Computed values

[r2SCAN] Ir2 Rh1 Sn1 Y3 Zn2 (No. 38): electrons per atom (filled shells, Y 4d) = 2.1, band centre from the Fermi level (filled shells, Y 4d) = -2.71 eV, electrons per atom (filled shells, Rh 4d) = 8.6, band centre from the Fermi level (filled shells, Rh 4d) = -2.39 eV, electrons per atom (filled shells, Ir 5d) = 8.3, band centre from the Fermi level (filled shells, Ir 5d) = -2.47 eV
[r2SCAN] Ca3 Rh2 Sr2 (No. 12): electrons per atom (filled shells, Rh 4d) = 9.1, band centre from the Fermi level (filled shells, Rh 4d) = -1.54 eV
[r2SCAN] Bi1 O6 Sb1 Sn1 (No. 163): electrons per atom (filled shells, Sn 5p) = 0.9, band centre from the valence band top (filled shells, Sn 5p) = -4.37 eV, electrons per atom (filled shells, Sb 5s) = 0.7, band centre from the valence band top (filled shells, Sb 5s) = -8.37 eV, electrons per atom (filled shells, Sb 5p) = 1.1, band centre from the valence band top (filled shells, Sb 5p) = -4.99 eV
[r²SCAN+U] CsAlVO(PO4)2·H2O (P21/c): electrons per atom (filled shells, H 1s) = 0.3, band centre from the valence band top (filled shells, H 1s) = -8.44 eV, electrons per atom (filled shells, P 3p) = 1.1, band centre from the valence band top (filled shells, P 3p) = -6.86 eV, electrons per atom (filled shells, O 2p) = 5.0, band centre from the valence band top (filled shells, O 2p) = -4.43 eV
[r2SCAN] Na2 O6 Pt1 Rh2 (No. 12): electrons per atom (filled shells, Pt 5d) = 7.7, band centre from the valence band top (filled shells, Pt 5d) = -4.20 eV, electrons per atom (filled shells, Rh 4d) = 7.3, band centre from the valence band top (filled shells, Rh 4d) = -2.25 eV, electrons per atom (filled shells, O 2p) = 4.9, band centre from the valence band top (filled shells, O 2p) = -4.44 eV
[r2SCAN] Ge2 Mn1 Ti1 Y1 (No. 119): electrons per atom (filled shells, Y 4d) = 2.1, band centre from the Fermi level (filled shells, Y 4d) = -2.55 eV, electrons per atom (filled shells, Ti 3d) = 3.0, band centre from the Fermi level (filled shells, Ti 3d) = -1.55 eV, electrons per atom (filled shells, Mn 3d) = 5.7, band centre from the Fermi level (filled shells, Mn 3d) = -2.55 eV
[r2SCAN] Ta4Nb5Au (P4/mmm): electrons per atom (filled shells, Ta 5d) = 4.0, band centre from the Fermi level (filled shells, Ta 5d) = -1.70 eV, electrons per atom (filled shells, Nb 4d) = 4.3, band centre from the Fermi level (filled shells, Nb 4d) = -1.81 eV, electrons per atom (filled shells, Au 5d) = 9.5, band centre from the Fermi level (filled shells, Au 5d) = -5.46 eV
[r2SCAN] La1 Pd2 Sb2 Zr1 (No. 164): electrons per atom (filled shells, La 5d) = 2.2, band centre from the Fermi level (filled shells, La 5d) = -2.65 eV, electrons per atom (filled shells, La 4f) = 0.2, band centre from the Fermi level (filled shells, La 4f) = -1.66 eV, electrons per atom (filled shells, Zr 4d) = 3.0, band centre from the Fermi level (filled shells, Zr 4d) = -2.70 eV